First-principles data

With HSE06 on r2SCAN geometries, we obtain for a Ga atom (bonded to 5 O at 1.85 to 2.13 Å) in low-density non-crystalline InGaZnO4 (mass density 5.24 g/cm³) (defect-free, quenched sample 4) (remark: such values missed their lab check; a learned potential made the glass) a ⁷¹Ga quadrupolar coupling constant C_Q of 20.4 MHz.
With LAK on r2SCAN geometries, we obtain for a Ga atom (bonded to 5 O; 2.83 Å from the defect) at an O vacancy holding one H (charge +1; as H on metal; the missing O was bonded to 3 Ga; nearest metals Ga at 1.8 Å, Ga at 2.3 Å, Ga at 2.8 Å, Ga at 3.0 Å and Ga at 3.1 Å) in a-In–Ga–Zn–O with cation ratio In:Ga:Zn = 1:4:1 (remark: such values missed their lab check; a learned potential made the glass) a ⁷¹Ga quadrupolar coupling constant C_Q of -15.3 MHz.
With HSE06 on r2SCAN geometries, we obtain for a Ga atom (bonded to 5 O; 3.68 Å from the defect) at an O vacancy (charge 0; the missing O was bonded to 2 In and 2 Zn; nearest metals In at 1.7 Å, In at 2.2 Å, Zn at 2.2 Å, Zn at 2.6 Å and In at 3.4 Å) in a-In–Ga–Zn–O with cation ratio In:Ga:Zn = 4:2:3 (remark: such values missed their lab check; a learned potential made the glass) a ⁷¹Ga quadrupolar coupling constant C_Q of 16.4 MHz.
Calculations on a Ga atom (bonded to 4 O; 3.53 Å from the defect) at interstitial H (charge -1; as H on metal; nearest metals Ga at 1.5 Å, Zn at 2.6 Å, Ga at 3.0 Å, Ga at 3.0 Å and Ga at 3.1 Å) in a-In–Ga–Zn–O with cation ratio In:Ga:Zn = 1:3:2 with LAK on r2SCAN geometries (remark: such values missed their lab check; a learned potential made the glass; usually not the lowest form at this charge) yield a ⁷¹Ga quadrupolar coupling constant C_Q of -10.8 MHz.
Calculations on a Ga atom (bonded to 5 O at 1.87 to 2.11 Å) in amorphous ternary oxide containing gallium and zinc in a mole ratio of 5 to 1 (defect-free, quenched sample 2) with r2SCAN with semicore states (remark: such values missed their lab check; a learned potential made the glass) yield a ⁷¹Ga quadrupolar coupling constant C_Q of 12.1 MHz.
Calculations on a Ga atom (with a share of the trapped electrons; neighbours O at 1.90, 1.92 and 1.94 Å; nearest metal Ga at 2.42 Å; 1.83 Å from the defect) at an O vacancy (charge 0; the missing O was bonded to 4 Ga; nearest metals Ga at 1.8 Å, Ga at 2.1 Å, Ga at 2.3 Å, Ga at 2.3 Å and Ga at 3.2 Å) in amorphous ternary oxide containing indium and gallium in a mole ratio of 1 to 2 with LAK on r2SCAN geometries (remark: such values missed their lab check; a learned potential made the glass) yield a ⁷¹Ga quadrupolar coupling constant C_Q of -28.6 MHz and an EFG tensor asymmetry of 0.23.
Calculations on a Ga atom (bonded to 4 O; 3.31 Å from the defect) at an O vacancy (charge 0; the missing O was bonded to 2 In and 1 Ga; nearest metals In at 1.8 Å, In at 2.3 Å, Ga at 2.6 Å, Ga at 3.0 Å and Ga at 3.3 Å) in a-In–Ga–Zn–O with cation ratio In:Ga:Zn = 3:2:1 with HSE06 on r2SCAN geometries (remark: such values missed their lab check; a learned potential made the glass; it may ionize in a larger cell) yield a ⁷¹Ga quadrupolar coupling constant C_Q of 24.9 MHz.
With LAK on r2SCAN geometries, we obtain for a Ga atom (with a share of the trapped electrons; neighbours O at 1.86, 1.88 and 1.93 Å; nearest metal Zn at 2.65 Å; 1.47 Å from the defect) at an O vacancy (charge 0; the missing O was bonded to 1 Ga and 2 Zn; nearest metals Ga at 1.5 Å, Zn at 1.7 Å, Zn at 1.7 Å, Zn at 3.4 Å and Zn at 3.4 Å) in amorphous In-Ga-Zn oxide (In:Ga:Zn = 1:1:4) (remark: such values missed their lab check; a learned potential made the glass) a ⁷¹Ga quadrupolar coupling constant C_Q of -13.0 MHz and an EFG tensor asymmetry of 0.66.
Calculations on a Ga atom (bonded to 4 O; 3.67 Å from the defect) at an O vacancy (charge +2; the missing O was bonded to 2 In and 1 Ga; nearest metals In at 2.1 Å, Ga at 2.5 Å, In at 2.6 Å, In at 3.2 Å and In at 3.3 Å) in amorphous In-Ga oxide (In:Ga = 1:1) with HSE06 on r2SCAN geometries (remark: such values missed their lab check; a learned potential made the glass; includes a lasting rearrangement of the glass) yield a ⁷¹Ga quadrupolar coupling constant C_Q of 8.2 MHz.
With r2SCAN, we obtain for a Ga atom (bonded to 5 O; 2.43 Å from the defect) at interstitial H (charge +1; as a hydroxyl; nearest metals Ga at 2.3 Å, Ga at 2.4 Å, Ga at 2.5 Å, Ga at 2.7 Å and Ga at 3.1 Å) in Ga2O3 with an amorphous structure (remark: such values missed their lab check; a learned potential made the glass) a ⁷¹Ga quadrupolar coupling constant C_Q of 21.3 MHz and an EFG tensor asymmetry of 0.36.
Calculations on a Ga atom (bonded to 5 O at 1.90 to 2.00 Å) in a-In–Ga–Zn–O with cation ratio In:Ga:Zn = 2:1:1 (defect-free, quenched sample 6) with LAK on r2SCAN geometries (remark: such values missed their lab check; a learned potential made the glass) yield a ⁷¹Ga quadrupolar coupling constant C_Q of 17.0 MHz.
Calculations on a Ga atom (bonded to 4 O; 3.95 Å from the defect) at an O vacancy (charge +2; the missing O was bonded to 3 In; nearest metals In at 2.1 Å, In at 2.2 Å, In at 2.6 Å, In at 2.7 Å and Zn at 3.6 Å) in a-In–Ga–Zn–O with cation ratio In:Ga:Zn = 3:1:2 with HSE06 on r2SCAN geometries (remark: such values missed their lab check; a learned potential made the glass) yield a ⁷¹Ga quadrupolar coupling constant C_Q of -18.9 MHz.